r2SCAN+rVV10 run on a free-standing (101) film of 8 cation layers cut from tetragonal (P42/nmc) HfO2, indexed on a 3.6 × 3.6 × 5.2 Å cell, with 4 × (O replaced by 2 F) on each face per 45 Å² cell (remark: the same calculation in HSE06 missed its lab check; it may have no barrier to the lower form; only metastable; the k-mesh can miss a band edge) finished: ionisation energy (from the bulk band edge, face with the higher vacuum level) = 8.26 eV, ionisation energy (from the bulk band edge, face with the lower vacuum level) = 8.11 eV
r2SCAN+rVV10 run on a free-standing (001) film of 12 cation layers cut from polar orthorhombic (Pca21) ZrO2, polar axis c, with 2 H2O taken up on each face and 1 × (H⁺ taken off on the positive face and H⁺ added on the negative face) per 27 Å² cell (remark: the same calculation in HSE06 missed its lab check; sensitive to the arrangement of H; the k-mesh can miss a band edge) finished: ionisation energy (from the bulk band edge, polarization's positive face) = 6.23 eV, ionisation energy (from the bulk band edge, polarization's negative face) = 5.29 eV
r2SCAN+rVV10 run on freestanding (110)-oriented tetragonal Hf₀.₅Zr₀.₅O₂ (P42/nmc) thin film with a thickness of 4 cation layers, Miller indices referred to a 3.6 × 3.6 × 5.2 Å cell, alternating Hf and Zr planes, 2 O each replaced by 2 F per surface per 26 Å² cell (remark: not checked against measurements; the film left that phase as it relaxed, and what it became depends on the search; the k-mesh can miss a band edge) finished: ionisation energy (mean of both faces) = 7.76 eV, electron affinity (mean of both faces) = 3.30 eV, calculated band gap (counting any surface states) = 4.46 eV